[HSE06@PBE] SiCN2H5BrCl2 (space group Pmm2), pressure: 0.5 GPa: calculated energy band gap = 1.79 eV
[GGA-PBEsol] ordered AlP0.5As0.5 (space group R3m), biaxially strained by +1.5% in the (11-20) plane: length of lattice vector a = 3.977 Å, cell parameter along the c axis = 19.61 Å, crystal density = 3.002 g/cm^3, mean NN distance = 2.409 Å, min. As–1NN distance = 2.443 Å, largest As–ligand distance in the first coordination shell = 2.483 Å